Formula & Space group & System & Functional & Remark & Result \\
\hline
hexagonal YPdZn & P-62m & r2SCAN structure & r2SCAN + Boltzmann transport with a constant relaxation time & this method missed its lab check on Hall coefficients for a constant mean free path; a component's sign depends on the scattering that is assumed; so anisotropic that a polycrystal's value can lie far from the mean & ordinary RH (B ∥ a, B → 0, 295 K) -1.74 ×10⁻¹⁰ m³/C; RH (ordinary, B → 0, B ∥ c, T = 295 K, negative if electron-like) -6.82 ×10⁻¹⁰ m³/C; ordinary ⟨RH⟩ (295 K, B → 0, orientation average) -3.43 ×10⁻¹⁰ m³/C \\
RhGe4 & P3121 & r2SCAN structure & DFT (r2SCAN) & - & areal ballistic conductance for transport normal to the (0001) plane 0.302 ×10¹⁵ S/m²; areal ballistic conductance for transport normal to the (10-10) plane 0.183 ×10¹⁵ S/m²; areal ballistic conductance for transport normal to the (11-20) plane 0.181 ×10¹⁵ S/m²; areal ballistic conductance for transport normal to the (10-11) plane 0.232 ×10¹⁵ S/m² \\
Ni(tmeda)Cl adsorbed on Al/Ni-terminated NiAl(110) & - & tmeda: tetramethylethylenediamine & rev-vdW-DF2 & some starts fell apart, so it may be short-lived & q_Bader(ads) -0.98 e; work function change upon adsorption at one adsorbate per 1.64 nm² -1.18 eV; wavenumber of the stiffest harmonic adsorbate mode 3056 cm-1 \\
α-Al2O3 & - & In_Al center, charge -1, spin 1/2, about C3 symmetry, nucleus: In with 6 O at 2.10 to 2.34 Å, part of the defect and with the most spin & DD-PBE0 on HSE06 geometries & this charge is never the stable one; the isotropic part lacks core polarization & ¹¹⁵In isotropic hyperfine constant 11178 MHz; ¹¹⁵In dipolar hyperfine coupling T (A∥ = A_iso + 2T) 34.1 MHz \\